Calculated properties

monoclinic NiPd5 in C2/m by PET-OMat-S (machine-learned potential) -> ΔEf 0.02 eV/atom
tetragonal IrPtBaSi2 in I-4m2 by HSE06 (remark: doubtful: it includes the strain energy of another functional's geometry) -> ΔEf -0.88 eV/atom
monoclinic NbSnVS6 in Cm by r²SCAN+D3(BJ) (remark: doubtful: it includes the strain energy of another functional's geometry) -> ΔEf -0.83 eV/atom
hexagonal TaC2 in P6/mmm by PET-MAD-S 1.6 (machine-learned potential) (remark: doubtful: it relaxed to a cell whose proportions differ from the given one's by over 8%) -> ΔEf 1.29 eV/atom
orthorhombic LiLaSrSTe2 in Cmcm by PET-OMAD-S (machine-learned potential) -> ΔEf -1.60 eV/atom
orthorhombic iron distannide (FeSn2) in Fddd by HSE06 -> ΔEf 0.08 eV/atom
tetragonal Zr2GeSb3 in P-4m2 by PET-MAD-S 1.6 (machine-learned potential) -> ΔEf -0.64 eV/atom
hexagonal Cu5Hg in P-62m by RPA@r²SCAN -> ΔEf 0.05 eV/atom